First-principles data

| compound | system | method | remark | result |
|---|---|---|---|---|
| O-site vacancy in amorphous quaternary In–Sn–Zn–O, In:Sn:Zn = 3:1:2 | mean value over the sites | DFT-HSE06 | a learned potential made the glass; not checked against measurements | lowest single-hop barrier, charge +2, vacancy moving 0.66 eV |
| missing oxygen atom in amorphous In-Ge oxide with an In-to-Ge atomic ratio of 5:1 | mean value over the sites | HISS | a learned potential made the glass; not checked against measurements | lowest single-hop barrier, charge +2, vacancy moving 0.72 eV |
| substitutional Cl at the O site in a-InGaZnO with In:Ga:Zn = 2:1:1 | mean value over the sites | HISS | a learned potential made the glass; not checked against measurements; a lower hop is often missed; one hop doesn't show how mobile it is | smallest single-hop migration energy barrier for Cl at charge +1 1.80 eV |
| missing oxygen atom in amorphous Ga-Zn oxide with an Ga-to-Zn atomic ratio of 2:1 | average of 3 sites, O surrounded by 2 Ga + 2 Zn | DFT-HSE06 | a learned potential made the glass; not checked against measurements; in r2SCAN it would probably ionise first at most sites; a larger cell would probably lower r2SCAN's barrier at some sites | lowest single-hop barrier, charge 0, vacancy moving 2.11 eV |